Simulation summary

DFT (r2SCAN) run on amorphous InGaZnO4 with a low mass density of 5.53 g cm⁻³, O atom (bonded to 2 In and 3 Zn; 3.39 Å from the defect) at an O vacancy holding one H (charge +1; as H on metal; the missing O was bonded to 1 In, 1 Ga and 1 Zn; nearest metals Ga at 1.7 Å, Zn at 2.0 Å, In at 2.3 Å, Ga at 2.8 Å and Ga at 3.3 Å) (remark: such values missed their lab check; a learned potential made the glass; includes a lasting rearrangement of the glass) finished: C_Q(¹⁷O) = -1.60 MHz, EFG tensor asymmetry = 0.68